Simulation summary

compound, case, theory, remark, result
the gas-phase dissociation SbFCl2⁻ → SbFCl + Cl⁻, -, ωB97M-V//ωB97X-D3(BJ), not checked against measurements, dissociation energy at 0 K 1.62 eV
O-site H (H_O) in an amorphous InGaZnO4 model cooled at 270 K/ps, average over sites, HSE06 (relaxed in HSE06), a learned potential made the glass; not checked against measurements, "reaction energy per H of filling the vacancy from H2 gas (negative if favourable) (charge 0 when empty and +1 when filled, Fermi level at the conduction band minimum) -0.35 eV; reaction energy per H of filling the vacancy from H2 gas (negative if favourable) (charge +2 when empty and +1 when filled, Fermi level at the conduction band minimum) -0.62 eV"
Cl2 adsorbed on bare monoclinic ZrO2(-111), "coverage 0.75 per nm², reacted: split into Cl (on O) and Cl (on Zr), 1 Cl-Cl bond opened", r2SCAN+rVV10, not checked against measurements; other products may be lower, reactive adsorption energy from the gas (negative if exothermic) -1.52 eV
wet-chemical oxidation by aqueous HO2⁻ of the Si-Si bond of SiH2-Si on a Si(100)-like edge of a 10-atom Si cage cluster passivated with H, "explicit solvation by 3 extra waters, 1 molar etchant, oxidation in more than one elementary step", r2SCAN-D4/SMD//B3LYP-D4, this method missed its lab check, "Gibbs energy of the reactant complex relative to the separated reactants (25 °C) 28.9 kJ/mol; Gibbs energy of the first transition state relative to the separated reactants (Si-O forms, 25 °C) 31.9 kJ/mol; Gibbs energy of the intermediate relative to the separated reactants (adduct, 25 °C) 12.2 kJ/mol; Gibbs energy of the second transition state relative to the separated reactants (Si-O forms, Si-Si breaks and O-O breaks, 25 °C) 17.0 kJ/mol; Gibbs energy of the product complex relative to the separated reactants (25 °C) -455.6 kJ/mol"